First-principles data

We ran r²SCAN+rVV10 on ordered CdTe0.2S0.8 (R3m) (at 300 kelvin) and found that its median group velocity v_g of the heat carriers in the direction of maximum thermal conductivity is 1.1 km s⁻¹ and its median lifetime of heat-carrying phonons along the direction of highest thermal conductivity is 18 ps.